DFT results

When a 3-atom W cluster on W(110), with half a layer of O in threefold hollows (2×1) (lowest form found, including any reaction with the surface) is calculated with DFT (PBEsol) (remark: the same calculation in r2SCAN+rVV10 missed its lab check; it reacts with the surface, and a lower structure may well be missing), the binding energy per atom against isolated adatoms (positive if bound) is 1.27 eV, the energy per atom relative to the bulk metal is 1.20 eV and the binding energy per atom against free atoms (positive if bound) is 7.94 eV.
When the GaAs(110)-supported Al_6 cluster (bare support) (lowest-lying isomer found, unreacted with the support) is calculated with r2SCAN+rVV10 (remark: this method missed its lab check; the flat form isn't level), the binding energy per atom against isolated adatoms (positive if bound) is 0.77 eV, the energy to detach one atom as an isolated adatom is 1.11 eV, the energy per atom relative to the bulk metal is 0.67 eV, the binding energy per atom against free atoms (positive if bound) is 3.07 eV, the energy to split into adsorbed clusters of 4 and 2 atoms is 1.34 eV and the energy to split into adsorbed clusters of 3 and 3 atoms is 1.78 eV.
When a 3-atom Ir cluster on β-Si3N4(0001) with 6.0 Si-H and 6.0 NH per nm² (lowest energy found, reactions with the surface allowed) is calculated with DFT (PBEsol) (remark: the same calculation in r2SCAN+rVV10 missed its lab check; it reacts with the surface, and a lower structure may well be missing), the binding energy per atom against isolated adatoms (positive if bound) is 1.68 eV, the energy per atom relative to the bulk metal is 2.03 eV and the binding energy per atom against free atoms (positive if bound) is 6.35 eV.
When the TiC(100)-supported Mo_5 cluster (bare support) (lowest-lying isomer found, unreacted with the support) is calculated with r2SCAN+rVV10 (remark: this method missed its lab check), the binding energy per atom against isolated adatoms (positive if bound) is 1.06 eV, the energy to detach one atom as an isolated adatom is 0.61 eV, the energy per atom relative to the bulk metal is 1.63 eV and the binding energy per atom against free atoms (positive if bound) is 4.36 eV.
When a 4-atom W cluster on α-cristobalite SiO2(101) with 4.9 Cl per nm² (lowest form found, unreacted with the surface) is calculated with DFT (PBEsol) (remark: the same calculation in r2SCAN+rVV10 missed its lab check; may include a change of the surface itself; rests on an intact structure that is metastable against reacting with the surface), the binding energy per atom against isolated adatoms (positive if bound) is 4.61 eV, the energy to detach one atom as an isolated adatom is 7.05 eV, the energy per atom relative to the bulk metal is 4.34 eV and the binding energy per atom against free atoms (positive if bound) is 4.80 eV.
We ran DFT (PBEsol) on a 2-atom Cu cluster on Si(110), with one H on each top Si atom (lowest form found, unreacted with the surface) (remark: the same calculation in r2SCAN+rVV10 missed its lab check; rests on an intact structure that is metastable against reacting with the surface) and found that its binding energy per atom against isolated adatoms (positive if bound) is 0.07 eV, its energy to detach one atom as an isolated adatom is 0.14 eV, its energy per atom relative to the bulk metal is 1.87 eV and its binding energy per atom against free atoms (positive if bound) is 2.21 eV.
When the AlN(10-10)-supported Ni_4 cluster (bare support) (lowest-lying isomer found, unreacted with the support) is calculated with DFT (PBEsol) (remark: the same calculation in r2SCAN+rVV10 missed its lab check), the binding energy per atom against isolated adatoms (positive if bound) is 0.84 eV, the energy to detach one atom as an isolated adatom is 1.06 eV, the energy per atom relative to the bulk metal is 1.28 eV, the binding energy per atom against free atoms (positive if bound) is 4.17 eV and the energy to split into adsorbed clusters of 2 and 2 atoms is 1.13 eV.
We ran DFT (PBEsol) on the TiN(100)-supported Mn_3 cluster (bare support) (lowest-lying isomer found, unreacted with the support) (remark: the same calculation in r2SCAN+rVV10 missed its lab check; its magnetic state differs between methods) and found that its binding energy per atom against isolated adatoms (positive if bound) is 0.77 eV, its energy to detach one atom as an isolated adatom is 1.03 eV and its binding energy per atom against free atoms (positive if bound) is 2.62 eV.
When adsorbed Ti cluster of size n = 2 on Ir(111) (lowest-lying isomer found, unreacted with the support) is calculated with r2SCAN+rVV10 (remark: this method missed its lab check), the binding energy per atom against isolated adatoms (positive if bound) is -0.23 eV, the energy to detach one atom as an isolated adatom is -0.46 eV, the energy per atom relative to the bulk metal is -1.32 eV and the binding energy per atom against free atoms (positive if bound) is 6.20 eV.
When a cluster of 4 Ir atoms on a 1L h-BN sheet (lowest-lying isomer found, unreacted with the support) is calculated with rev-vdW-DF2 (remark: the same calculation in r2SCAN+rVV10 missed its lab check), the binding energy per atom against isolated adatoms (positive if bound) is 3.14 eV, the energy to detach one atom as an isolated adatom is 4.71 eV, the energy per atom relative to the bulk metal is 3.56 eV, the binding energy per atom against free atoms (positive if bound) is 4.15 eV and the energy to split into adsorbed clusters of 2 and 2 atoms is 4.74 eV.
We ran RPBE on a 5-atom Ti cluster on Mo(110) (lowest form found, unreacted with the surface) (remark: the same calculation in r2SCAN+rVV10 missed its lab check) and found that its binding energy per atom against isolated adatoms (positive if bound) is 0.34 eV, its energy to detach one atom as an isolated adatom is 0.32 eV, its energy per atom relative to the bulk metal is -0.20 eV, its binding energy per atom against free atoms (positive if bound) is 5.01 eV and its energy to split into adsorbed clusters of 3 and 2 atoms is 0.66 eV.
When adsorbed Ag cluster of size n = 4 on Cu(111) (lowest-lying isomer found, unreacted with the support) is calculated with DFT (PBEsol) (remark: the same calculation in r2SCAN+rVV10 missed its lab check), the binding energy per atom against isolated adatoms (positive if bound) is 0.16 eV, the energy to detach one atom as an isolated adatom is 0.31 eV, the energy per atom relative to the bulk metal is 0.30 eV, the binding energy per atom against free atoms (positive if bound) is 2.79 eV and the energy to split into adsorbed clusters of 2 and 2 atoms is 0.40 eV.
We ran r2SCAN+rVV10 on adsorbed Ir cluster of size n = 2 on Rh(111) (lowest-lying isomer found, unreacted with the support) (remark: this method missed its lab check; the slab's magnetism may be an artefact) and found that its binding energy per atom against isolated adatoms (positive if bound) is 0.44 eV, its energy to detach one atom as an isolated adatom is 0.89 eV, its energy per atom relative to the bulk metal is 1.97 eV and its binding energy per atom against free atoms (positive if bound) is 5.60 eV.
We ran DFT (PBEsol) on adsorbed Rh cluster of size n = 2 on Pt(111) (lowest-lying isomer found, unreacted with the support) (remark: the same calculation in r2SCAN+rVV10 missed its lab check) and found that its binding energy per atom against isolated adatoms (positive if bound) is 0.36 eV, its energy to detach one atom as an isolated adatom is 0.72 eV, its energy per atom relative to the bulk metal is 1.51 eV and its binding energy per atom against free atoms (positive if bound) is 5.16 eV.
When Pd_6 on bare β-Mo2N-type tetragonal W2N(001) (lowest-lying isomer found, unreacted with the support) is calculated with RPBE (remark: the same calculation in r2SCAN+rVV10 missed its lab check; the surface is metastable, as it has a lower form; the flat form isn't level), the binding energy per atom against isolated adatoms (positive if bound) is -0.25 eV, the energy to detach one atom as an isolated adatom is -1.04 eV and the binding energy per atom against free atoms (positive if bound) is 3.45 eV.
We ran r2SCAN+rVV10 on the MgO(100)-supported W_2 cluster (bare support) (lowest-lying isomer found, unreacted with the support) (remark: this method missed its lab check) and found that its binding energy per atom against isolated adatoms (positive if bound) is 1.82 eV, its energy to detach one atom as an isolated adatom is 3.64 eV, its energy per atom relative to the bulk metal is 5.16 eV and its binding energy per atom against free atoms (positive if bound) is 3.20 eV.
When iron cluster (n = 2) on a monolayer WSe2 support (lowest-lying isomer found, unreacted with the support) is calculated with HSE06+D3(BJ)//r2SCAN+rVV10 (remark: the same calculation in r2SCAN+rVV10 missed its lab check; rests on an intact structure that is metastable against reacting with the surface), the binding energy per atom against isolated adatoms (positive if bound) is 0.59 eV, the energy to detach one atom as an isolated adatom is 1.19 eV and the binding energy per atom against free atoms (positive if bound) is 1.09 eV.
When Ag5 cluster adsorbed on the bare (100) surface of distorted cubic TaN (lowest-lying isomer found, unreacted with the support) is calculated with r2SCAN+rVV10 (remark: this method missed its lab check; a larger cell may hold a lower, longer shape; the slab's magnetism may be an artefact; a soft, vacancy-free slab, unlike the real crystal), the binding energy per atom against isolated adatoms (positive if bound) is 0.44 eV, the energy to detach one atom as an isolated adatom is 0.62 eV, the energy per atom relative to the bulk metal is 0.71 eV, the binding energy per atom against free atoms (positive if bound) is 2.46 eV and the energy to split into adsorbed clusters of 3 and 2 atoms is 1.03 eV.
We ran RPBE on a 6-atom Ru cluster on bare RuAl(110) (lowest form found, unreacted with the surface) (remark: the same calculation in r2SCAN+rVV10 missed its lab check; a larger cell may hold a lower, longer shape) and found that its binding energy per atom against isolated adatoms (positive if bound) is 0.49 eV, its energy to detach one atom as an isolated adatom is 0.64 eV, its energy per atom relative to the bulk metal is 0.93 eV, its binding energy per atom against free atoms (positive if bound) is 5.05 eV, its energy to split into adsorbed clusters of 4 and 2 atoms is 0.64 eV and its energy to split into adsorbed clusters of 3 and 3 atoms is 1.27 eV.
When 3-atom Rh nanocluster on adsorbate-free beta-Mo2N(001) (lowest-lying isomer found, unreacted with the support) is calculated with r2SCAN+rVV10 (remark: this method missed its lab check; rests on an intact structure that is metastable against reacting with the surface; the slab's magnetism may be an artefact), the binding energy per atom against isolated adatoms (positive if bound) is -0.09 eV, the energy to detach one atom as an isolated adatom is 0.31 eV, the energy per atom relative to the bulk metal is 0.74 eV and the binding energy per atom against free atoms (positive if bound) is 5.05 eV.
We ran DFT (PBEsol) on Ru_3 on hydroxylated α-Al2O3(0001) (15.3 bridging OH nm⁻²) (lowest-lying isomer found, unreacted with the support) (remark: the same calculation in r2SCAN+rVV10 missed its lab check; rests on an intact structure that is metastable against reacting with the surface) and found that its binding energy per atom against isolated adatoms (positive if bound) is 2.54 eV and its energy to detach one atom as an isolated adatom is 3.47 eV.
When a 6-atom Ta cluster on bare GaN(10-10) (lowest form found, unreacted with the surface) is calculated with HSE06+D3(BJ)//r2SCAN+rVV10 (remark: the same calculation in r2SCAN+rVV10 missed its lab check; a larger cell may hold a lower, longer shape; rests on an intact structure that is metastable against reacting with the surface; the flat form isn't level), the binding energy per atom against isolated adatoms (positive if bound) is 0.51 eV, the binding energy per atom against free atoms (positive if bound) is 6.41 eV and the energy to split into adsorbed clusters of 4 and 2 atoms is 1.65 eV.
When W_6/ZnO(10-10) (wurtzite, bare surface) (lowest-lying isomer found, unreacted with the support) is calculated with HSE06+D3(BJ)//r2SCAN+rVV10 (remark: the same calculation in r2SCAN+rVV10 missed its lab check; a larger cell may hold a lower, longer shape; rests on an intact structure that is metastable against reacting with the surface; the program warned about an electronic state), the binding energy per atom against isolated adatoms (positive if bound) is 2.65 eV, the binding energy per atom against free atoms (positive if bound) is 5.39 eV and the energy to split into adsorbed clusters of 4 and 2 atoms is 4.26 eV.
We ran rev-vdW-DF2 on a 6-atom Ru cluster on graphene (lowest form found, unreacted with the surface) (remark: the same calculation in r2SCAN+rVV10 missed its lab check) and found that its binding energy per atom against isolated adatoms (positive if bound) is 2.32 eV, its energy per atom relative to the bulk metal is 3.01 eV, its binding energy per atom against free atoms (positive if bound) is 4.15 eV, its energy to split into adsorbed clusters of 4 and 2 atoms is 4.78 eV and its energy to split into adsorbed clusters of 3 and 3 atoms is 4.79 eV.